Calculated properties

an O vacancy with added SH near the interface of amorphous SiO2 on amorphous InGaZnO4, 0.8 Å into the amorphous InGaZnO4 from interface 1; TASK (remark: one site in one model; a metastable level in HSE06; the passivant doesn't stay bonded at the defect; includes a wider rearrangement of the stack; an unsure charge correction; the same calculation in HSE06 missed its lab check); ε(+3/+2) − E_VBM, a-InGaZnO4 1.21 eV